Simulation summary

1. a 4-atom Fe cluster on bare RuAl(110), unreacted with the surface: DFT (PBEsol) (remark: the same calculation in r2SCAN+rVV10 missed its lab check) energy of the heaped or upright form less the flat-lying form 1.39 eV
2. Re_4 adsorbed on TMS-functionalized α-cristobalite SiO2(101) (2.4 O-TMS and 2.4 OH groups per nm²), prior to any reaction with the substrate: HSE06+D3(BJ)//r2SCAN+rVV10 (remark: the same calculation in r2SCAN+rVV10 missed its lab check; may include a change of the surface itself; an atom lies within the surface; a lower flat form between the capping groups may have been missed; rests on an intact structure that is metastable against reacting with the surface; the program warned about an electronic state; the flat form may be barely stable, or a saddle; the flat form isn't level) energy of the heaped or upright form less the flat-lying form -1.16 eV